At the RPBE ΔSCF on r²SCAN+rVV10 geometries level, a surface Co atom (bonded to 9 Co, and to 2 C of the adsorbate; 0.3 Å above the adsorbate-free surface's top heavy atom) beside the adsorbed product of the step W(CO)5* → W(CO)4* + CO* (earlier: W(CO)6 dissociates at its bond to CO) on clean Co(0001) surface (adsorbed at an areal density of 1.19/nm²) (remark: its lab check passed, but had no case like this; its calibration, in a metal, may not carry over; the product may have lower forms; about the mean of a spin-split line) shows an EB(Co 2p3/2) (EF = 0, calibrated to one experimental line) of 778.65 eV.